DFT results

formula & space group & system & theory & remark & result \\
\hline
TiSi2 & Fddd & Al on Ti's site at the stacking fault on (001), with a shift of 1/4[110], axes b < a < c & r2SCAN & not checked against measurements & segregation energy at the site closest to the fault plane (negative = bound) -0.180 eV \\
ZnSe & F$\bar{4}$3m & Fe_Zn at the (111) CTB, rotational twin, charge state +1 & PBEsol on r²SCAN geometries & not checked against measurements & dopant segregation energy at the site closest to the fault plane, taken from the side of the polar fault with the lower dopant energy, negative values meaning segregation is favored -0.008 eV \\
AlN & P6$_3$mc & Al-site Ga at the (11$\bar{2}$0) prism-plane stacking fault, shift vector 1/2[1$\bar{1}$01], supercell charge 0 & r2SCAN & not checked against measurements & segregation energy at the site closest to the fault plane (negative = bound) -0.055 eV \\
NiAl & Pm$\bar{3}$m & Pt_Ni at the (112) APB, one half-crystal displaced by 1/2[11$\bar{1}$] relative to the other & PBEsol on r²SCAN geometries & not checked against measurements & segregation energy at the site closest to the fault plane (negative = bound) -0.341 eV \\
Rh & Fm-3m & Co on Rh's site at the top of the slip by 1/6[11-2] on (111) & RPBE on r²SCAN geometries & not checked against measurements & segregation energy at the site closest to the fault plane (negative = bound) -0.019 eV \\
Al$_3$Sc & Pm$\bar{3}$m & Ru_Al at the (111) CTB, reflection twin & RPBE on rescaled r²SCAN geometries (VASP) & not checked against measurements & segregation energy at the site closest to the fault plane (negative = bound) -0.189 eV \\
InSb & F-43m & Tl on In's site at the intrinsic stacking fault on (111), charge 0 & PBEsol on rescaled r²SCAN geometries (VASP) & not checked against measurements & segregation energy at the site closest to the fault plane (negative = bound) 0.004 eV; minimum segregation energy among sites near the fault, negative if attractive -0.003 eV \\
ZnTe & F$\bar{4}$3m & Ga_Zn at the ISF on the (111) plane, q = +1 & r2SCAN & not checked against measurements & dopant segregation energy at the site closest to the fault plane, taken from the side of the polar fault with the lower dopant energy, negative values meaning segregation is favored 0.005 eV; dopant segregation energy at the most favorable site near the fault, taken from the side of the polar fault with the lower dopant energy, negative values meaning segregation is favored 0.002 eV \\
Sb in place of one N atom in the top plane of the TiN(100) surface & - & Sb shifts off the site during geometry optimization & BEEF-vdW on rescaled rev-vdW-DF2 geometries & the same calculation in rev-vdW-DF2 missed its lab check on pure metals; reference state: run without spin, though it may be magnetic & segregation energy relative to the equivalent site 4.3 Å below the surface (negative if this site is favored) -9.59 eV \\
Ge in place of one Co atom 0.1 Å below the Co/Si-terminated CoSi(100) surface & - & - & r²SCAN+rVV10 on rescaled rev-vdW-DF2 geometries & the same calculation in rev-vdW-DF2 missed its lab check on pure metals; the slab may have a lower magnetic state & segregation energy relative to the equivalent site 4.3 Å below the surface (negative if this site is favored) -3.29 eV \\
Al & Fm$\bar{3}$m & copper on the aluminum sublattice at the γ$_{us}$ configuration for (111) slip by 1/6[11$\bar{2}$] & PBEsol on r²SCAN geometries & not checked against measurements & segregation energy at the site closest to the fault plane (negative = bound) 0.009 eV; minimum segregation energy among sites near the fault, negative if attractive -0.018 eV \\
AlAs & F$\bar{4}$3m & Sn_As at the (110) APB, laterally displaced from the ideal structure, net charge -1 e (e > 0) & HSE06 on r²SCAN geometries & not checked against measurements; the reference site may not be converged & segregation energy at the site closest to the fault plane (negative = bound) -0.818 eV \\
Ir & Fm-3m & Ta on Ir's site at the coherent twin boundary on (111) & r2SCAN & not checked against measurements; the reference site may not be converged & segregation energy at the site closest to the fault plane (negative = bound) -0.101 eV; minimum segregation energy among sites near the fault, negative if attractive -0.173 eV \\
Ru & P6$_3$/mmc & Y substituting for Ru at the I1 intrinsic stacking fault on (0001) & RPBE on r²SCAN geometries & not checked against measurements; the reference site may not be converged & segregation energy at the site closest to the fault plane (negative = bound) -0.611 eV \\
Zr & P6$_3$/mmc & tin on a zirconium site at an I2-type (0001) stacking fault & PBEsol on r²SCAN geometries & not checked against measurements & segregation energy at the site closest to the fault plane (negative = bound) -0.255 eV \\
GaN & P63mc & As on N's site at the prismatic stacking fault on (11-20), with a shift of 1/2[1-101], charge 0 & PBEsol on r²SCAN geometries & not checked against measurements & segregation energy at the site closest to the fault plane (negative = bound) -0.423 eV \\